Calculated properties

mono-H-terminated Ge(110), one H per top-layer Ge, etch step (*Ge)(*GeH)GeI2 + I(g) → (*GeH)GeI3 + *Ge• (I• breaking the Ge-Ge back bond; once the site has reacted with 1 HI), 1.36 nm² supercell; r²SCAN+rVV10; length of the new Ge-I bond in the product 2.56 Å
amorphous SiO$_2$ surface model (OH coverage = 4.1 nm⁻²), band of the symmetric C-H stretch of CH3 bonded to O (3 modes per cell) at the reacting site after the step O-H* + Si(nPr)(OMe)3 → O-Si(OMe)3* + C3H8, 1.5 nm² surface cell; rev-vdW-DF2 (remark: not checked against measurements; one small patch, and a learned potential made the glass; the product may have lower forms); infrared intensity (per cell, field normal to the surface) 16 km/mol
IrSi in Pnma, free-standing 1.66 nm thick (101) film, 24 atomic layers, both faces Ir-terminated and cut 0.21 Å above the next Si layer, 300 K, current along [10-1]; r²SCAN (remark: not checked against measurements; magnetic here, unlike the bulk, perhaps spuriously; functionals differ widely on its moments); ballistic conductance per width (Fermi level shifted by -0.2 eV) 7.01 G₀/nm; ballistic conductance per width (Fermi level shifted by -0.1 eV) 5.93 G₀/nm; ballistic conductance per width (Fermi level shifted by +0.1 eV) 4.06 G₀/nm; ballistic conductance per width (Fermi level shifted by +0.2 eV) 3.88 G₀/nm
formation of Al(N(CH$_3$)$_2$)2* and Me-amd* from Al(N(CH$_3$)$_2$)2(Me-amd)* on a RuAl(110) slab terminated by aluminum and ruthenium, Me-amd: N,N'-dimethylacetamidinate; RPBE//rev-vdW-DF2 (remark: the reactant is unbound in this method, so this means little); activation barrier from the adsorbed reactant 0.04 eV